Relaxed structures from a DFT study of a neutral Ge atom on Ga's site in clean GaAs(111)B-2×2

They can include metastable forms and reference structures, such as a clean host or a free molecule. Learned potentials proposed many of the starting structures, and made any amorphous part.

A slab (As72Ga59GeH18, net moment 1 μB), relaxed in r2SCAN+rVV10 with the first 45 atoms held:
150
Lattice="13.834 0 0 6.917 11.9806 0 0 0 32.5" pbc="T T F"
H 12.394 0.087 6
H 0.795 1.204 6
H 7.562 2.704 6
H 5.477 4.08 6
H 7.712 5.197 6
H 14.479 6.697 6
H 12.394 8.073 6
H 14.628 9.191 6
H 7.562 10.691 6
As 0 0 6.51
As 6.917 3.994 6.51
As 13.834 7.987 6.51
H 6.917 0 7.4
H 3.458 1.997 7.4
H 10.375 1.997 7.4
H 13.834 3.994 7.4
H 3.459 5.99 7.4
H 10.376 5.99 7.4
H 6.917 7.987 7.4
H 10.376 9.984 7.4
H 17.293 9.984 7.4
Ga 0 0 8.97
Ga 6.917 0 8.97
Ga 3.458 1.997 8.97
Ga 10.375 1.997 8.97
Ga 6.917 3.994 8.97
Ga 13.834 3.994 8.97
Ga 3.459 5.99 8.97
Ga 10.376 5.99 8.97
Ga 6.917 7.987 8.97
Ga 13.834 7.987 8.97
Ga 10.376 9.984 8.97
Ga 17.293 9.984 8.97
As 2.306 0 9.785
As 9.223 0 9.785
As 5.764 1.997 9.785
As 12.681 1.997 9.785
As 2.306 3.994 9.785
As 9.223 3.994 9.785
As 5.764 5.99 9.785
As 12.681 5.99 9.785
As 9.223 7.987 9.785
As 16.14 7.987 9.785
As 5.764 9.984 9.785
As 12.681 9.984 9.785
Ga 2.281 0 12.241
Ga 9.214 0.002 12.204
Ga 5.782 2.013 12.23
Ga 12.697 1.983 12.23
Ga 9.198 3.994 12.242
Ga 16.136 3.994 12.206
Ga 5.782 5.976 12.23
Ga 12.697 6.005 12.23
Ga 9.214 7.987 12.204
Ga 16.115 7.987 12.241
Ga 5.779 10.003 12.231
Ga 12.696 9.965 12.231
As 4.616 0 13.012
As 11.517 0.005 13.02
As 4.609 3.994 13.02
As 11.531 3.994 13.017
As 4.616 7.988 13.012
As 11.517 7.982 13.02
As 8.073 1.988 13.069
As 14.99 2.007 13.064
As 8.073 5.999 13.069
As 14.99 5.98 13.064
As 8.072 9.974 13.064
As 14.989 9.994 13.064
Ga 11.524 0.008 15.444
Ga 4.62 3.994 15.444
Ga 11.524 7.98 15.445
Ga 4.621 0 15.476
Ga 8.065 1.989 15.518
Ga 14.983 2.005 15.511
Ga 11.539 3.994 15.483
Ga 8.065 5.999 15.518
Ga 14.983 5.983 15.511
Ga 4.621 7.988 15.476
Ga 8.065 9.977 15.511
Ga 14.982 9.991 15.511
As 13.809 0.001 16.283
As 3.474 2.014 16.274
As 10.384 1.992 16.298
As 6.906 3.994 16.307
As 3.474 5.974 16.274
As 10.384 5.995 16.297
As 13.809 7.987 16.283
As 10.391 9.967 16.273
As 17.308 10.001 16.273
As 13.831 3.994 16.359
As 6.911 7.989 16.358
As 13.828 11.979 16.359
Ga 10.41 1.945 18.745
Ga 3.485 2.045 18.713
Ga 3.485 5.943 18.714
Ga 10.41 6.043 18.744
Ga 13.778 7.993 18.72
Ga 10.41 9.943 18.713
Ga 17.328 10.026 18.712
Ga 20.695 11.976 18.72
Ga 6.913 0 18.827
Ga 6.852 3.994 18.751
Ga 13.832 3.994 18.827
Ga 6.913 7.988 18.827
As 2.306 0.001 19.315
As 16.14 7.987 19.315
As 9.222 3.994 19.409
As 5.752 2.002 19.64
As 12.682 1.983 19.64
As 2.317 3.994 19.635
As 5.752 5.985 19.641
As 12.683 6.004 19.64
As 9.235 7.996 19.628
As 12.676 9.975 19.645
As 19.593 9.992 19.644
As 16.152 11.973 19.628
Ga 2.306 0.001 21.682
Ga 16.14 7.988 21.682
Ge 9.219 3.995 21.823
Ga 9.411 0.021 22.107
Ga 12.568 1.843 22.117
Ga 5.69 2.171 22.117
Ga 2.49 3.995 22.123
Ga 5.689 5.818 22.118
Ga 12.569 6.144 22.116
Ga 9.41 7.966 22.108
Ga 12.588 9.825 22.13
Ga 19.506 10.143 22.13
As 4.531 0.01 22.686
As 1.185 1.924 22.684
As 15.019 6.065 22.683
As 18.365 7.978 22.686
As 15.034 9.921 22.683
As 8.119 10.048 22.682
As 8.109 2.062 22.8
As 11.451 3.994 22.797
As 8.108 5.927 22.803
As 11.524 0.001 23.292
As 4.612 3.993 23.293
As 11.524 7.986 23.292
As 3.739 0.008 25.002
As 1.581 1.238 25
As 15.415 6.75 25
As 17.573 7.98 25.002
As 15.43 9.235 25
As 8.512 10.734 24.999
As 8.533 2.784 25.278
As 10.629 3.99 25.267
As 8.536 5.199 25.281

A slab (As72Ga59GeH18, net moment 1 μB), relaxed in r2SCAN+rVV10 with the first 45 atoms held:
150
Lattice="13.834 0 0 6.917 11.9806 0 0 0 32.5" pbc="T T F"
H 12.394 0.087 6
H 0.795 1.204 6
H 7.562 2.704 6
H 5.477 4.08 6
H 7.712 5.197 6
H 14.479 6.697 6
H 12.394 8.073 6
H 14.628 9.191 6
H 7.562 10.691 6
As 0 0 6.51
As 6.917 3.994 6.51
As 13.834 7.987 6.51
H 6.917 0 7.4
H 3.458 1.997 7.4
H 10.375 1.997 7.4
H 13.834 3.994 7.4
H 3.459 5.99 7.4
H 10.376 5.99 7.4
H 6.917 7.987 7.4
H 10.376 9.984 7.4
H 17.293 9.984 7.4
Ga 0 0 8.97
Ga 6.917 0 8.97
Ga 3.458 1.997 8.97
Ga 10.375 1.997 8.97
Ga 6.917 3.994 8.97
Ga 13.834 3.994 8.97
Ga 3.459 5.99 8.97
Ga 10.376 5.99 8.97
Ga 6.917 7.987 8.97
Ga 13.834 7.987 8.97
Ga 10.376 9.984 8.97
Ga 17.293 9.984 8.97
As 2.306 0 9.785
As 9.223 0 9.785
As 5.764 1.997 9.785
As 12.681 1.997 9.785
As 2.306 3.994 9.785
As 9.223 3.994 9.785
As 5.764 5.99 9.785
As 12.681 5.99 9.785
As 9.223 7.987 9.785
As 16.14 7.987 9.785
As 5.764 9.984 9.785
As 12.681 9.984 9.785
Ga 2.283 0.001 12.242
Ga 9.215 0 12.205
Ga 5.782 2.01 12.23
Ga 12.699 1.984 12.231
Ga 9.198 3.992 12.242
Ga 16.134 3.994 12.204
Ga 5.783 5.976 12.23
Ga 12.693 6.005 12.228
Ga 9.215 7.986 12.204
Ga 16.114 7.989 12.241
Ga 5.78 10.005 12.231
Ga 12.697 9.967 12.232
As 11.519 0.006 13.021
As 4.607 3.993 13.013
As 11.53 3.994 13.019
As 4.617 7.989 13.011
As 11.518 7.985 13.018
As 11.533 11.979 13.018
As 1.158 2.008 13.067
As 8.073 1.985 13.068
As 8.075 5.999 13.07
As 14.985 5.981 13.056
As 8.074 9.974 13.063
As 14.989 9.994 13.069
Ga 11.525 0.014 15.445
Ga 4.62 3.992 15.435
Ga 11.524 7.983 15.441
Ga 8.068 1.987 15.517
Ga 14.988 2.007 15.516
Ga 11.534 3.995 15.486
Ga 8.071 5.995 15.519
Ga 14.972 5.985 15.5
Ga 4.623 7.993 15.475
Ga 8.071 9.976 15.51
Ga 14.981 9.991 15.518
Ga 11.54 11.976 15.485
As 3.466 5.975 16.247
As 13.814 -0.001 16.277
As 3.482 2.014 16.28
As 10.384 1.992 16.304
As 6.9 3.991 16.296
As 10.39 6.003 16.298
As 13.805 7.986 16.29
As 10.392 9.964 16.287
As 17.31 10.005 16.275
As 6.914 -0.001 16.368
As 13.829 3.996 16.356
As 6.916 7.986 16.355
Ga 13.788 -0.001 18.71
Ga 3.505 2.041 18.721
Ga 6.887 3.976 18.737
Ga 3.453 5.945 18.679
Ga 10.401 6.03 18.745
Ga 13.766 7.985 18.731
Ga 10.407 9.929 18.733
Ga 17.329 10.039 18.714
Ga 10.392 1.976 18.754
Ga 13.823 3.996 18.824
Ga 6.934 7.996 18.823
Ga 13.838 11.976 18.839
As 2.316 0.001 19.317
As 16.137 7.995 19.303
As 9.22 4.013 19.43
As 9.242 0.001 19.642
As 12.684 1.978 19.622
As 2.316 3.991 19.614
As 5.732 5.979 19.567
As 19.602 9.994 19.632
As 5.773 2.004 19.664
As 12.675 5.997 19.663
As 9.239 7.981 19.665
As 12.677 9.974 19.659
Ga 2.336 0.011 21.682
Ga 16.129 7.983 21.666
Ga 9.197 4.07 21.826
Ga 9.429 0.017 22.125
Ga 12.612 1.847 22.094
Ga 2.5 4.011 22.089
Ge 5.782 5.9 22.075
Ga 12.603 9.824 22.147
Ga 19.556 10.168 22.111
Ga 5.735 2.16 22.152
Ga 12.589 6.135 22.157
Ga 9.396 7.94 22.164
As 4.547 0.019 22.707
As 1.224 1.934 22.676
As 11.477 3.967 22.714
As 15.041 6.066 22.683
As 18.364 8.003 22.663
As 15.057 9.913 22.693
As 8.152 10.064 22.687
As 8.157 2.069 22.76
As 8.126 5.941 23.002
As 4.647 4.064 23.236
As 11.562 0.004 23.286
As 11.537 7.988 23.314
As 3.743 0.019 25.02
As 1.594 1.266 24.999
As 15.454 6.729 24.999
As 17.616 7.949 24.993
As 15.47 9.211 25.005
As 8.507 10.763 25.005
As 8.69 2.59 25.132
As 10.924 3.663 25.094
As 8.906 5.019 25.351

A slab (As72Ga59GeH18), relaxed in r2SCAN+rVV10 with the first 45 atoms held:
150
Lattice="13.834 0 0 6.917 11.9806 0 0 0 32.5" pbc="T T F"
H 12.394 0.087 6
H 0.795 1.204 6
H 7.562 2.704 6
H 5.477 4.08 6
H 7.712 5.197 6
H 14.479 6.697 6
H 12.394 8.073 6
H 14.628 9.191 6
H 7.562 10.691 6
As 0 0 6.51
As 6.917 3.994 6.51
As 13.834 7.987 6.51
H 6.917 0 7.4
H 3.458 1.997 7.4
H 10.375 1.997 7.4
H 13.834 3.994 7.4
H 3.459 5.99 7.4
H 10.376 5.99 7.4
H 6.917 7.987 7.4
H 10.376 9.984 7.4
H 17.293 9.984 7.4
Ga 0 0 8.97
Ga 6.917 0 8.97
Ga 3.458 1.997 8.97
Ga 10.375 1.997 8.97
Ga 6.917 3.994 8.97
Ga 13.834 3.994 8.97
Ga 3.459 5.99 8.97
Ga 10.376 5.99 8.97
Ga 6.917 7.987 8.97
Ga 13.834 7.987 8.97
Ga 10.376 9.984 8.97
Ga 17.293 9.984 8.97
As 2.306 0 9.785
As 9.223 0 9.785
As 5.764 1.997 9.785
As 12.681 1.997 9.785
As 2.306 3.994 9.785
As 9.223 3.994 9.785
As 5.764 5.99 9.785
As 12.681 5.99 9.785
As 9.223 7.987 9.785
As 16.14 7.987 9.785
As 5.764 9.984 9.785
As 12.681 9.984 9.785
Ga 2.278 0.001 12.244
Ga 5.778 2.013 12.231
Ga 12.698 1.982 12.232
Ga 9.198 3.994 12.243
Ga 16.13 3.995 12.204
Ga 5.778 5.978 12.231
Ga 12.699 6.008 12.231
Ga 9.216 7.992 12.202
Ga 16.112 7.988 12.244
Ga 5.781 10.001 12.231
Ga 12.698 9.97 12.231
Ga 16.133 11.978 12.201
As 4.613 0.001 13.019
As 11.52 0.001 13.016
As 4.602 3.996 13.017
As 11.532 3.995 13.018
As 4.613 7.989 13.019
As 11.52 7.989 13.016
As 8.072 1.983 13.061
As 14.99 2.009 13.07
As 8.072 6.005 13.063
As 14.99 5.981 13.071
As 8.071 9.974 13.071
As 14.989 9.996 13.07
Ga 4.597 3.997 15.439
Ga 11.533 7.994 15.438
Ga 18.45 11.979 15.438
Ga 4.618 0.001 15.485
Ga 8.079 1.967 15.505
Ga 14.98 2.007 15.519
Ga 11.541 3.996 15.484
Ga 8.078 6.022 15.508
Ga 14.98 5.984 15.519
Ga 4.618 7.992 15.485
Ga 8.065 9.98 15.519
Ga 14.982 9.99 15.519
As 6.908 3.992 16.236
As 13.812 0.002 16.293
As 3.473 2.014 16.29
As 10.395 1.98 16.282
As 3.473 5.979 16.292
As 10.394 6.011 16.283
As 13.811 7.988 16.293
As 10.389 9.969 16.287
As 17.306 10.004 16.287
As 6.909 0 16.371
As 13.829 3.995 16.373
As 6.908 7.991 16.373
Ga 13.768 0.008 18.737
Ga 10.402 1.934 18.723
Ga 3.468 2.048 18.733
Ge 6.835 4.007 18.722
Ga 3.463 5.955 18.736
Ga 10.399 6.057 18.724
Ga 13.768 7.997 18.736
Ga 10.401 9.95 18.731
Ga 17.318 10.028 18.731
Ga 13.821 4 18.846
Ga 6.912 8.007 18.846
Ga 13.834 11.974 18.844
As 2.295 0.005 19.343
As 9.225 3.993 19.334
As 16.127 7.997 19.348
As 5.737 1.985 19.691
As 12.661 1.996 19.659
As 2.31 4 19.658
As 5.724 6.024 19.7
As 12.664 6.008 19.655
As 9.23 7.998 19.653
As 12.663 9.983 19.661
As 19.581 10.004 19.66
As 16.149 11.978 19.656
Ga 2.302 0.011 21.713
Ga 9.189 4 21.711
Ga 16.135 7.992 21.719
Ga 12.576 1.845 22.143
Ga 12.576 6.158 22.141
Ga 9.399 8.003 22.144
Ga 12.575 9.841 22.147
Ga 19.493 10.144 22.147
Ga 16.316 11.978 22.148
Ga 5.66 2.157 22.191
Ga 2.472 4.001 22.152
Ga 5.655 5.852 22.196
As 4.512 0.005 22.739
As 1.18 1.929 22.711
As 8.102 2.069 22.719
As 11.422 4.001 22.694
As 8.1 5.931 22.715
As 15.014 6.072 22.715
As 18.344 8.001 22.747
As 15.011 9.916 22.708
As 8.097 10.067 22.705
As 11.52 0.006 23.316
As 4.589 4.001 23.336
As 11.52 7.996 23.313
As 1.554 1.243 25.041
As 8.509 2.76 25.035
As 10.654 4.005 25.023
As 8.507 5.244 25.033
As 15.385 6.76 25.046
As 15.362 9.24 25.043
As 8.451 10.744 25.038
As 17.513 8.024 25.078
As 10.602 11.967 25.069

A slab (As72Ga59GeH18, net moment 1 μB), relaxed in r2SCAN+rVV10 with the first 45 atoms held:
150
Lattice="13.834 0 0 6.917 11.9806 0 0 0 32.5" pbc="T T F"
H 12.394 0.087 6
H 0.795 1.204 6
H 7.562 2.704 6
H 5.477 4.08 6
H 7.712 5.197 6
H 14.479 6.697 6
H 12.394 8.073 6
H 14.628 9.191 6
H 7.562 10.691 6
As 0 0 6.51
As 6.917 3.994 6.51
As 13.834 7.987 6.51
H 6.917 0 7.4
H 3.458 1.997 7.4
H 10.375 1.997 7.4
H 13.834 3.994 7.4
H 3.459 5.99 7.4
H 10.376 5.99 7.4
H 6.917 7.987 7.4
H 10.376 9.984 7.4
H 17.293 9.984 7.4
Ga 0 0 8.97
Ga 6.917 0 8.97
Ga 3.458 1.997 8.97
Ga 10.375 1.997 8.97
Ga 6.917 3.994 8.97
Ga 13.834 3.994 8.97
Ga 3.459 5.99 8.97
Ga 10.376 5.99 8.97
Ga 6.917 7.987 8.97
Ga 13.834 7.987 8.97
Ga 10.376 9.984 8.97
Ga 17.293 9.984 8.97
As 2.306 0 9.785
As 9.223 0 9.785
As 5.764 1.997 9.785
As 12.681 1.997 9.785
As 2.306 3.994 9.785
As 9.223 3.994 9.785
As 5.764 5.99 9.785
As 12.681 5.99 9.785
As 9.223 7.987 9.785
As 16.14 7.987 9.785
As 5.764 9.984 9.785
As 12.681 9.984 9.785
Ga 2.286 0.006 12.239
Ga 9.215 -0.001 12.206
Ga 5.784 2.011 12.232
Ga 12.701 1.983 12.232
Ga 9.203 3.988 12.239
Ga 16.132 3.995 12.206
Ga 5.782 5.975 12.23
Ga 12.699 6.004 12.232
Ga 9.217 7.988 12.205
Ga 16.108 7.987 12.236
Ga 5.782 10 12.23
Ga 12.699 9.971 12.232
As 4.618 0.001 13.023
As 11.522 0.001 13.016
As 4.605 3.993 13.016
As 11.534 3.993 13.023
As 11.523 7.987 13.016
As 18.441 7.987 12.999
As 8.075 1.986 13.073
As 14.992 2.008 13.073
As 8.079 5.994 13.058
As 14.99 5.98 13.073
As 8.078 9.98 13.058
As 14.99 9.994 13.073
Ga 11.53 0.003 15.437
Ga 4.613 3.992 15.437
Ga 11.533 7.988 15.438
Ga 4.624 -0.001 15.491
Ga 8.067 1.988 15.523
Ga 14.984 2.006 15.523
Ga 11.541 3.995 15.491
Ga 8.073 5.988 15.5
Ga 14.984 5.981 15.523
Ga 18.439 7.987 15.457
Ga 8.073 9.986 15.501
Ga 14.984 9.993 15.523
As 3.477 2.014 16.288
As 10.394 1.98 16.288
As 6.894 3.995 16.295
As 3.479 5.973 16.285
As 10.392 6.011 16.289
As 6.905 7.987 16.282
As 13.813 7.987 16.297
As 10.392 9.963 16.29
As 17.313 10.002 16.284
As 20.727 11.979 16.296
As 6.914 0 16.377
As 13.831 3.993 16.377
Ga 13.784 0.007 18.736
Ga 10.415 1.95 18.73
Ga 3.498 2.045 18.73
Ga 6.867 3.987 18.735
Ga 3.487 5.942 18.727
Ga 10.426 6.031 18.732
Ga 13.781 7.988 18.737
Ga 10.425 9.943 18.733
Ga 17.322 10.033 18.726
Ge 6.934 7.988 18.842
Ga 6.923 0.002 18.851
Ga 13.84 3.992 18.851
As 9.23 3.995 19.331
As 16.147 7.987 19.33
As 9.23 11.979 19.331
As 9.244 0.003 19.653
As 5.763 2.007 19.662
As 12.68 1.987 19.663
As 2.327 3.99 19.653
As 5.738 5.939 19.7
As 12.689 6.001 19.665
As 9.315 7.986 19.709
As 12.689 9.974 19.666
As 19.571 10.037 19.701
Ga 2.315 0 21.699
Ga 9.232 3.997 21.699
Ga 16.151 7.989 21.698
Ga 9.422 0.004 22.141
Ga 12.594 1.836 22.149
Ga 5.677 2.159 22.148
Ga 2.505 3.991 22.141
Ga 5.672 5.815 22.189
Ga 12.6 6.155 22.152
Ga 9.448 7.988 22.197
Ga 12.6 9.82 22.153
Ga 19.507 10.16 22.189
As 1.204 1.921 22.702
As 8.122 2.074 22.701
As 11.45 3.997 22.706
As 8.125 5.917 22.715
As 15.045 6.064 22.702
As 18.367 7.987 22.714
As 15.044 9.912 22.703
As 8.126 10.06 22.714
As 11.451 11.978 22.706
As 11.525 0.022 23.35
As 4.607 3.972 23.35
As 11.573 7.987 23.364
As 3.751 0.009 25.025
As 1.602 1.251 25.023
As 8.519 2.742 25.022
As 10.668 3.984 25.025
As 8.518 5.225 25.03
As 15.426 6.746 25.022
As 17.576 7.987 25.03
As 15.426 9.228 25.023
As 8.518 10.749 25.03

A slab (As72Ga59GeH18), relaxed in r2SCAN+rVV10 with the first 45 atoms held:
150
Lattice="13.834 0 0 6.917 11.9806 0 0 0 32.5" pbc="T T F"
H 12.394 0.087 6
H 0.795 1.204 6
H 7.562 2.704 6
H 5.477 4.08 6
H 7.712 5.197 6
H 14.479 6.697 6
H 12.394 8.073 6
H 14.628 9.191 6
H 7.562 10.691 6
As 0 0 6.51
As 6.917 3.994 6.51
As 13.834 7.987 6.51
H 6.917 0 7.4
H 3.458 1.997 7.4
H 10.375 1.997 7.4
H 13.834 3.994 7.4
H 3.459 5.99 7.4
H 10.376 5.99 7.4
H 6.917 7.987 7.4
H 10.376 9.984 7.4
H 17.293 9.984 7.4
Ga 0 0 8.97
Ga 6.917 0 8.97
Ga 3.458 1.997 8.97
Ga 10.375 1.997 8.97
Ga 6.917 3.994 8.97
Ga 13.834 3.994 8.97
Ga 3.459 5.99 8.97
Ga 10.376 5.99 8.97
Ga 6.917 7.987 8.97
Ga 13.834 7.987 8.97
Ga 10.376 9.984 8.97
Ga 17.293 9.984 8.97
As 2.306 0 9.785
As 9.223 0 9.785
As 5.764 1.997 9.785
As 12.681 1.997 9.785
As 2.306 3.994 9.785
As 9.223 3.994 9.785
As 5.764 5.99 9.785
As 12.681 5.99 9.785
As 9.223 7.987 9.785
As 16.14 7.987 9.785
As 5.764 9.984 9.785
As 12.681 9.984 9.785
Ga 2.283 0.006 12.242
Ga 5.781 2.011 12.231
Ga 12.703 1.98 12.231
Ga 9.209 3.979 12.24
Ga 16.128 3.993 12.205
Ga 5.765 5.977 12.229
Ga 12.702 6.007 12.231
Ga 9.224 8.005 12.203
Ga 16.111 7.99 12.243
Ga 5.781 10.003 12.231
Ga 12.702 9.973 12.231
Ga 16.132 11.977 12.205
As 4.616 0.001 13.021
As 11.521 0.002 13.019
As 4.602 3.992 13.017
As 11.538 3.994 13.019
As 8.075 5.998 13.023
As 4.613 7.992 13.02
As 11.525 7.989 13.017
As 8.072 1.984 13.071
As 14.991 2.008 13.074
As 14.991 5.981 13.074
As 8.072 9.98 13.072
As 14.99 9.994 13.074
Ga 4.596 3.993 15.438
Ga 11.54 8.001 15.439
Ga 18.449 11.977 15.442
Ga 4.625 0.009 15.49
Ga 8.074 1.974 15.519
Ga 14.982 2.008 15.528
Ga 11.554 3.98 15.484
Ge 8.062 6.011 15.528
Ga 14.977 5.985 15.525
Ga 18.432 7.999 15.485
Ga 8.071 10.001 15.521
Ga 14.982 9.997 15.529
As 13.808 0.01 16.301
As 3.472 2.014 16.289
As 10.395 1.978 16.289
As 6.873 3.955 16.313
As 3.472 5.977 16.289
As 10.44 6.004 16.303
As 13.814 7.991 16.299
As 10.394 9.972 16.289
As 17.302 10.01 16.293
As 6.91 0.005 16.377
As 13.832 3.998 16.378
As 6.877 8.049 16.392
Ga 13.777 0.004 18.741
Ga 3.493 2.05 18.732
Ga 10.41 1.952 18.734
Ga 3.486 5.949 18.733
Ga 13.775 7.99 18.739
Ga 10.41 9.947 18.733
Ga 17.324 10.035 18.735
Ga 6.915 0.006 18.847
Ga 6.859 3.996 18.758
Ga 13.832 3.999 18.848
Ga 10.412 6.042 18.752
Ga 6.91 8 18.867
As 2.307 0.007 19.334
As 9.226 3.996 19.333
As 16.139 7.992 19.335
As 9.236 0.005 19.653
As 5.758 2.008 19.669
As 12.677 1.991 19.663
As 2.32 3.997 19.652
As 5.755 5.986 19.662
As 12.681 6.005 19.67
As 9.238 7.996 19.651
As 12.677 9.978 19.662
As 19.589 10.005 19.671
Ga 2.31 0.005 21.703
Ga 9.226 3.996 21.703
Ga 16.14 7.989 21.704
Ga 9.409 0.007 22.144
Ga 2.493 4.001 22.144
Ga 9.409 7.995 22.144
Ga 12.588 1.842 22.151
Ga 5.669 2.161 22.156
Ga 5.67 5.836 22.152
Ga 12.593 6.159 22.157
Ga 12.587 9.83 22.151
Ga 19.502 10.158 22.157
As 4.525 0.004 22.72
As 1.197 1.927 22.706
As 8.112 2.077 22.71
As 11.444 4.001 22.713
As 8.115 5.921 22.703
As 15.033 6.07 22.719
As 18.36 7.996 22.711
As 15.032 9.914 22.705
As 8.112 10.065 22.708
As 11.522 0.013 23.329
As 4.609 4.001 23.324
As 11.525 7.995 23.324
As 3.729 -0.001 25.037
As 1.583 1.245 25.026
As 8.506 2.761 25.029
As 10.654 4.001 25.031
As 8.505 5.244 25.023
As 15.435 6.758 25.037
As 17.581 8.003 25.031
As 15.428 9.24 25.026
As 8.496 10.743 25.029

A slab (As72Ga59GeH18, net moment 1 μB), relaxed in r2SCAN+rVV10 with the first 45 atoms held:
150
Lattice="13.834 0 0 6.917 11.9806 0 0 0 32.5" pbc="T T F"
H 12.394 0.087 6
H 0.795 1.204 6
H 7.562 2.704 6
H 5.477 4.08 6
H 7.712 5.197 6
H 14.479 6.697 6
H 12.394 8.073 6
H 14.628 9.191 6
H 7.562 10.691 6
As 0 0 6.51
As 6.917 3.994 6.51
As 13.834 7.987 6.51
H 6.917 0 7.4
H 3.458 1.997 7.4
H 10.375 1.997 7.4
H 13.834 3.994 7.4
H 3.459 5.99 7.4
H 10.376 5.99 7.4
H 6.917 7.987 7.4
H 10.376 9.984 7.4
H 17.293 9.984 7.4
Ga 0 0 8.97
Ga 6.917 0 8.97
Ga 3.458 1.997 8.97
Ga 10.375 1.997 8.97
Ga 6.917 3.994 8.97
Ga 13.834 3.994 8.97
Ga 3.459 5.99 8.97
Ga 10.376 5.99 8.97
Ga 6.917 7.987 8.97
Ga 13.834 7.987 8.97
Ga 10.376 9.984 8.97
Ga 17.293 9.984 8.97
As 2.306 0 9.785
As 9.223 0 9.785
As 5.764 1.997 9.785
As 12.681 1.997 9.785
As 2.306 3.994 9.785
As 9.223 3.994 9.785
As 5.764 5.99 9.785
As 12.681 5.99 9.785
As 9.223 7.987 9.785
As 16.14 7.987 9.785
As 5.764 9.984 9.785
As 12.681 9.984 9.785
Ga 2.282 0.003 12.244
Ga 5.781 2.01 12.231
Ga 12.701 1.982 12.231
Ga 9.207 3.98 12.239
Ga 16.129 3.993 12.205
Ga 5.767 5.976 12.227
Ga 12.702 6.006 12.231
Ga 9.223 8.001 12.201
Ga 16.113 7.989 12.244
Ga 5.781 10.002 12.231
Ga 12.701 9.972 12.231
Ga 16.132 11.978 12.206
As 4.616 0 13.022
As 11.521 0.002 13.018
As 4.602 3.991 13.017
As 11.536 3.995 13.022
As 8.074 5.999 13.012
As 4.615 7.99 13.023
As 11.524 7.988 13.018
As 8.072 1.985 13.073
As 14.991 2.007 13.074
As 14.992 5.981 13.074
As 8.072 9.977 13.075
As 14.991 9.994 13.074
Ga 11.531 0 15.441
Ga 4.594 3.989 15.439
Ga 11.547 8.002 15.44
Ga 4.625 0.004 15.491
Ga 8.071 1.975 15.523
Ga 14.986 2.004 15.526
Ga 11.556 3.983 15.489
Ge 8.068 6.006 15.529
Ga 14.981 5.984 15.525
Ga 18.437 7.995 15.489
Ga 8.07 9.995 15.524
Ga 14.985 9.994 15.526
As 13.808 0.008 16.301
As 3.472 2.01 16.292
As 10.394 1.98 16.29
As 6.862 3.948 16.321
As 3.474 5.974 16.291
As 10.459 6.01 16.316
As 13.819 7.991 16.302
As 10.394 9.968 16.291
As 17.305 10.01 16.292
As 13.839 3.992 16.378
As 6.876 8.048 16.407
As 13.829 11.977 16.377
Ga 13.778 0.002 18.741
Ga 10.411 1.95 18.734
Ga 3.493 2.046 18.735
Ga 3.489 5.946 18.735
Ga 13.779 7.989 18.742
Ga 10.411 9.942 18.734
Ga 17.327 10.033 18.735
Ga 6.916 0.002 18.849
Ga 6.857 3.99 18.76
Ga 13.834 3.996 18.85
Ga 10.421 6.04 18.756
Ga 6.911 7.998 18.874
As 2.308 0.002 19.334
As 9.227 3.995 19.329
As 16.143 7.99 19.335
As 9.239 0.002 19.654
As 5.757 2.003 19.674
As 12.678 1.988 19.664
As 2.322 3.994 19.655
As 5.756 5.982 19.666
As 12.688 6.003 19.677
As 9.241 7.992 19.655
As 12.678 9.975 19.665
As 19.59 10.005 19.675
Ga 2.31 0.002 21.703
Ga 9.226 3.996 21.698
Ga 16.143 7.988 21.704
Ga 9.413 0.004 22.144
Ga 2.496 3.998 22.146
Ga 9.413 7.992 22.145
Ga 12.588 1.838 22.151
Ga 5.669 2.156 22.158
Ga 5.671 5.832 22.154
Ga 12.598 6.157 22.161
Ga 12.589 9.826 22.153
Ga 19.503 10.157 22.159
As 4.524 0 22.721
As 1.199 1.924 22.706
As 8.115 2.076 22.705
As 11.444 3.998 22.709
As 8.116 5.918 22.703
As 15.038 6.069 22.721
As 18.362 7.994 22.712
As 15.034 9.912 22.706
As 8.113 10.063 22.708
As 11.524 0.011 23.334
As 4.611 3.996 23.328
As 11.528 7.991 23.328
As 1.584 1.243 25.026
As 8.508 2.754 25.023
As 10.657 3.995 25.025
As 8.507 5.238 25.022
As 15.441 6.755 25.039
As 17.585 8.003 25.032
As 15.431 9.238 25.027
As 8.496 10.74 25.029
As 10.647 11.976 25.039
